First-principles data

HSE predicts that polar orthorhombic (Pca21) ZrO2 with La on 3.12% of the cation sites and V on 3.12% of the cation sites (stress-free, one quasi-random Zr30LaVO64 cell) (remark: not checked against measurements) has an average ion-clamped dielectric constant ε∞ of 4.71.